Computed values

[r2SCAN] Ni2RhSn (No. 12): rhodium site moment = 0.28 Bohr magnetons